formula, space group, case, theory, theoretical smallest direct gap [eV]
HfPtSSe3, P3m1, pressure: 3 GPa, HSE06+D3(BJ), 1.356
Ga2Se2Te, I41md, -2% [001] uniaxial strain, MGGAC, 2.850